{"formula": "amorphous HfOF2", "case": "reaction Hf* + 4 F* + 4 H2(g) → Hf vacancy + HfH4(g) + 4 HF(g) at a top Hf atom (originally bonded to 6 F), 1.39 nm² cell", "xc": "rev-vdW-DF2//r²SCAN+rVV10", "remark": "r2SCAN+rVV10 missed its lab check on which materials etch; one site of one small amorphous model", "overall reaction energy per atom removed [eV]": 11.67}
{"formula": "α-AlF3(01-12) at its sixfold site", "case": "reaction Al* + 3 F* + Htfac(g) → Al vacancy + AlF2(tfac)(g) + HF(g) (tfac = trifluoroacetylacetonate) at a top Al atom (originally bonded to 6 F), 1.92 nm² cell", "xc": "RPBE//r²SCAN+rVV10", "remark": "r2SCAN+rVV10 missed its lab check on which materials etch", "overall reaction energy per atom removed [eV]": 2.59}
{"formula": "amorphous form of ZrF4", "case": "reaction Zr* + 4 F* + 4 HBr(g) → Zr vacancy + ZrBr4(g) + 4 HF(g) at a top Zr atom (originally bonded to 6 F), 1.39 nm² surface cell", "xc": "RPBE//r²SCAN+rVV10", "remark": "r2SCAN+rVV10 missed its lab check on which materials etch; one site of one small amorphous model", "overall reaction energy per atom removed [eV]": 2.27}
{"formula": "ZnF2 (110) surface", "case": "reaction Zn* + 2 F* + CF3COOH(g) → Zn vacancy + ZnF(CF3COO)(g) + HF(g) at a top Zn atom (originally bonded to 5 F), 1.65 nm² surface cell", "xc": "rev-vdW-DF2//r²SCAN+rVV10", "remark": "r2SCAN+rVV10 missed its lab check on which materials etch", "overall reaction energy per atom removed [eV]": 3.05}
{"formula": "solid PdCl2", "sg": "Pnnm", "case": "etch reaction PdCl2(s) + N2H4(g) → PdCl2(N2H4)(g)", "xc": "RPBE//r²SCAN+rVV10", "remark": "only r2SCAN+rVV10 has a lab check's verdict", "overall reaction energy per atom removed [eV]": -0.08}
{"formula": "(100)-oriented β-ZrF4 surface", "case": "reaction Zr* + 4 F* + 3 H2O(g) → Zr vacancy + ZrF(OH)3(g) + 3 HF(g) at a top Zr atom (originally bonded to 6 F), 1.54 nm² surface cell", "xc": "RPBE//r²SCAN+rVV10", "remark": "r2SCAN+rVV10 missed its lab check on which materials etch", "overall reaction energy per atom removed [eV]": 2.45}
{"formula": "MnCl2 (10-14) surface", "case": "reaction Mn* + 2 Cl* + HNMe2(g) → Mn vacancy + MnCl(NMe2)(g) + HCl(g) at a top Mn atom (originally bonded to 5 Cl), 1.58 nm² surface cell", "xc": "RPBE//r²SCAN+rVV10", "remark": "r2SCAN+rVV10 missed its lab check on which materials etch", "overall reaction energy per atom removed [eV]": 2.31}
{"formula": "fluorinated β-phase Ga2O3(010) with 11.6 F per square nanometre", "case": "reaction Ga* + 3 F* + 3 CF3COOH(g) → Ga vacancy + Ga(CF3COO)3(g) + 3 HF(g) at a top Ga atom (originally bonded to 3 F and 2 O), 1.37 nm² surface cell", "xc": "rev-vdW-DF2//r²SCAN+rVV10", "remark": "r2SCAN+rVV10 missed its lab check on which materials etch; the surface is metastable, as it has a lower form", "overall reaction energy per atom removed [eV]": 3.62}